* MgIrIn₄ in I4/mcm: r²SCAN volume 21.7 Å³ per atom
* Ca₇BeTi₈Te₈O₄₈ in P312: HSEsol volume 12.2 Å³ per atom
* InAlS3 in P61: HSE06 volume 24.0 Å³ per atom
* Ta₅Nb₃ in P4/mmm: r²SCAN volume 18.0 Å³ per atom